Simulation summary

C3H9IPb (space group P2_1/m) by rVV10 → Pb-site bond length averaged over the 3 nearest neighbours 2.270 Å